First-principles data

When H replacing O (HO) in sapphire (Al2O3) (charge -2, 1 unpaired electron, H relaxed off the site, like an interstitial beside a vacancy) is calculated with PBEsol, the H–Al distance (4th nearest Al among the neighbors of H and of its original site) is 3.00 Å and the radial force constant for the 4th shortest H–Al contact (counting Al atoms neighbouring H or its unrelaxed site) is 0.2 eV/Å².